{"formula": "lanthanum yttrium sulfide LaYS2", "sg": "R-3m, #166", "xc": "PBEsol+SOC", "density of states within about 0.2 eV of the Fermi energy [states/eV per atom]": 0.517, "⟨vF⟩ [10⁵ m/s]": 6.249}
{"formula": "thallium oxide TlO", "sg": "I4/mmm, #139", "xc": "r²SCAN", "lowest optical phonon frequency at Γ (imaginary shown as negative) [cm-1]": 80.33}
{"formula": "GaB4N3P2", "sg": "Imm2, #44", "xc": "PBEsol", "remark": "without LO-TO splitting", "highest phonon wavenumber at q = 0 (without LO–TO splitting) [cm-1]": 963}
{"formula": "CuSiSO2", "sg": "Pmc21, #26", "xc": "rVV10", "net magnetic moment μ [Bohr magnetons per atom]": 0.1}
{"formula": "TiGaB", "sg": "P-6m2", "case": "+1% biaxial strain in the (0001) plane, other dimensions held", "xc": "PBEsol", "density of states within about 0.2 eV of the Fermi energy [states/eV per atom]": 0.168, "⟨vF⟩ [10⁵ m/s]": 3.176, "strain energy [meV atom⁻¹]": 3.604, "average of the two in-plane principal stresses (tension taken as positive) [GPa]": 4.673}
{"formula": "intermetallic ZnZr", "sg": "P-3m1, #164", "xc": "PBEsol", "ρλ perpendicular to the c-axis [10⁻¹⁶ Ω m²]": 9.984, "ρλ along the c-axis [10⁻¹⁶ Ω m²]": 16.11}
{"formula": "Pb5SSe2Te2", "sg": "R3m, #160", "xc": "r²SCAN+SOC", "remark": "doubtful: it includes the strain energy of another functional's geometry", "ΔEf [eV atom⁻¹]": -0.5}
{"formula": "strontium gold zinc silicide Sr2Au2ZnSi5", "sg": "Amm2, #38", "case": "-0.5% uniaxial deformation along [100]", "xc": "r²SCAN", "unit-cell edge length a [angstrom]": 6.244, "b lattice parameter [angstrom]": 6.201, "c [angstrom]": 10.17, "density [g/cm^3]": 6.538, "average distance from each atom to its closest neighbor [angstrom]": 2.676, "smallest first-neighbour distance of zinc [angstrom]": 2.587}